r²SCAN predicts that La2TiN2TeS (I4mm) has an energy of mixing from La2TiN2S2 and La2TiN2Te2 in the I4/mmm structure of 7.616 meV/atom.